Simulation summary

## triclinic Zn₆Se₂TeS₃ (P1, triclinic)
GAM results
volume: 24 A^3/atom